When neutral Rb_i in orthorhombic Cs2Rb2Cl3Br [Pmm2] (under +0.8% of biaxial strain in the (100) plane ({110} on the underlying tetragonal axes), 32-atom cell) is calculated with GGA-PBE, the largest shift of a host atom is 1.760 Å.
When neutral O_i in trigonal Al2InGaO6 [P-3m1] (30-atom cell) is calculated with GGA-PBE, the largest shift of a host atom is 0.711 Å.
When neutral V_O (next to 2 Cu) in monoclinic Na3Cu5O4 [Cm] (24-atom cell) is calculated with GGA-PBEsol, the largest shift of a host atom is 0.216 Å.
We ran GGA-PBEsol on a neutral Li interstitial in YSc3InN5 [Cm] (30-atom cell) and found that its largest shift of a host atom is 0.312 Å.
We ran r²SCAN on neutral N_i in tetragonal HfZrCN [P4/mmm] (32-atom cell) and found that its largest shift of a host atom is 0.234 Å.
When neutral Cu_i in cubic WO3 (32-atom cell) is calculated with GGA-PBEsol, the largest shift of a host atom is 0.034 Å.
When neutral H_i in wurtzite CdO [P6_3mc] (36-atom cell) is calculated with GGA-PBEsol, the largest shift of a host atom is 0.850 Å.
When neutral Cu_i in monoclinic ordered Si2.5Ge0.5C2 [Cm] (30-atom cell) is calculated with r²SCAN, the largest shift of a host atom is 0.460 Å.
When neutral Hf_i in ε-Hf3N2 (35-atom cell) is calculated with GGA-PBE, the largest shift of a host atom is 0.317 Å.
We ran GGA-PBE on neutral Nb_i in hexagonal Nb3S4 [P6_3/m] (28-atom cell) and found that its largest shift of a host atom is 0.234 Å.
We ran GGA-PBEsol on neutral Sn_i in orthorhombic SnSi5Ge6 [Pmm2] (24-atom cell) and found that its largest shift of a host atom is 1.656 Å.
We ran GGA-PBEsol on neutral C_i in trigonal TaNbMoP3 [P3m1] (under +1% of biaxial strain in the (0001) plane, 24-atom cell) and found that its largest shift of a host atom is 0.122 Å.
We ran GGA-PBE on neutral V_N (site 3 of 8) in monoclinic Sn3GeSi2N8 [Pm] (28-atom cell) and found that its largest shift of a host atom is 0.136 Å.
When a neutral S interstitial in GdS [Fm-3m] (32-atom cell) is calculated with GGA-PBEsol (remark: not the ground state), the largest shift of a host atom is 0.310 Å.
When neutral Al_i in orthorhombic GaAlPN [Pmm2] (32-atom cell) is calculated with GGA-PBEsol, the largest shift of a host atom is 0.617 Å.
We ran GGA-PBE on neutral C_i in hexagonal NbMoN2 [P-6m2] (36-atom cell) and found that its largest shift of a host atom is 0.630 Å.